First-principles data

- Ni5Al6O14 in P-1: HSE mean free path above which phonons carry half of the heat at 300 K (Boltzmann transport, HSE06) 111.8 nm, fraction of the scattering of heat-carrying phonons arising from four-phonon (4ph) processes in an HSE06 Boltzmann transport calculation at 300 K 5.0 %
- Ba2CuO3 in Immm: HSE mean free path above which phonons carry half of the heat at 300 K (Boltzmann transport, HSE06) 22.6 nm, fraction of the scattering of heat-carrying phonons arising from four-phonon (4ph) processes in an HSE06 Boltzmann transport calculation at 300 K 5.9 %, HSE06 lattice thermal conductivity for 50 nm grains normalized to the bulk value at 300 K 62 %
- SrV2O5 in Pmmn: HSE mean free path above which phonons carry half of the heat at 300 K (Boltzmann transport, HSE06) 24.0 nm, fraction of the scattering of heat-carrying phonons arising from four-phonon (4ph) processes in an HSE06 Boltzmann transport calculation at 300 K 6.3 %
- V2O3F in Cmcm: HSE mean free path above which phonons carry half of the heat at 300 K (Boltzmann transport, HSE06) 49.3 nm, fraction of the scattering of heat-carrying phonons arising from four-phonon (4ph) processes in an HSE06 Boltzmann transport calculation at 300 K 4.0 %
- Bi2CoMnO6 in C2/c: HSE mean free path above which phonons carry half of the heat at 300 K (Boltzmann transport, HSE06) 16.5 nm, fraction of the scattering of heat-carrying phonons arising from four-phonon (4ph) processes in an HSE06 Boltzmann transport calculation at 300 K 9.9 %
- magnesium nickel oxide MgNiO2 in I41/amd: HSE mean free path above which phonons carry half of the heat at 300 K (Boltzmann transport, HSE06) 395.0 nm, fraction of the scattering of heat-carrying phonons arising from four-phonon (4ph) processes in an HSE06 Boltzmann transport calculation at 300 K 6.1 %
- copper zinc oxide Cu5ZnO8 in I-4m2: HSE mean free path above which phonons carry half of the heat at 300 K (Boltzmann transport, HSE06) 61.3 nm, four-phonon contribution to the total scattering rate of heat-carrying phonons at 300 K (HSE06) 6 %
- Fe1 O8 Sb1 Sn2 in Immm: HSE mean free path above which phonons carry half of the heat at 300 K (Boltzmann transport, HSE06) 74.0 nm, fraction of the scattering of heat-carrying phonons arising from four-phonon (4ph) processes in an HSE06 Boltzmann transport calculation at 300 K 3.1 %
- magnesium manganese niobium oxide Mg2MnNb2O8 in C2/c: HSE mean free path above which phonons carry half of the heat at 300 K (Boltzmann transport, HSE06) 23.3 nm, fraction of the scattering of heat-carrying phonons arising from four-phonon (4ph) processes in an HSE06 Boltzmann transport calculation at 300 K 6.0 %
- gallium chromium fluoride GaCrF6 in R32: HSE mean free path above which phonons carry half of the heat at 300 K (Boltzmann transport, HSE06) 24.0 nm, fraction of the scattering of heat-carrying phonons arising from four-phonon (4ph) processes in an HSE06 Boltzmann transport calculation at 300 K 7.7 %
- copper magnesium oxide CuMg5O6 in C2/m: HSE mean free path above which phonons carry half of the heat at 300 K (Boltzmann transport, HSE06) 51.9 nm, fraction of the scattering of heat-carrying phonons arising from four-phonon (4ph) processes in an HSE06 Boltzmann transport calculation at 300 K 7.2 %, HSE06 isotope effect P = κ_pure/κ_nat − 1 on the lattice thermal conductivity at 300 K 2.2 %
- calcium ruthenium oxide CaRuO4 in Pbcn: HSE mean free path above which phonons carry half of the heat at 300 K (Boltzmann transport, HSE06) 10.7 nm, fraction of the scattering of heat-carrying phonons arising from four-phonon (4ph) processes in an HSE06 Boltzmann transport calculation at 300 K 9.5 %